Compound; Symmetry; Theory; Calculated onset–gap separation (E_onset − E_gap) [eV]; Photon energy hν at the 10 per micron onset of direct absorption [eV]; α_direct at λ = 589 nm [per μm]; Limiting efficiency of a 0.5-micrometre-thick solar cell based on the direct absorption spectrum [%]
ThCe3Cs3Te8; R-3m, no. 166; r2SCAN+rVV10 shifted to the HSE06 gap; 0.06; 3.49; 0.00; 8.2
Sr4SbNTe; Cmcm, no. 63; r2SCAN+rVV10 shifted to the HSE06 gap; 0.80; 2.57; 3.8; 18.1
La2Cd2AsPO2; P4mm; r2SCAN shifted to the HSE06 gap; 0.11; 2.67; 1.3; 19.6
Ca2AlTiO5; Cc; r2SCAN+U shifted to the HSE06 gap; 0.52; 2.64; 0.018; 10.8
Ti5Li7O12; P1, no. 1; r2SCAN+U shifted to the HSE06 gap; 0.56; 2.21; 4.4; 17.8
bismuth dioxide; Pnna, no. 52; r2SCAN shifted to the HSE06 gap; 0.09; 2.92; 0.00; 15.9
Cr2AuAgSe4; P-6m2, no. 187; r2SCAN shifted to the HSE06 gap; 0.73; 2.11; 9.9; 13.1
MoTaZn2O6; P2_1/m, no. 11; r2SCAN+U shifted to the HSE06 gap; 0.29; 3.07; 0.00; 6.1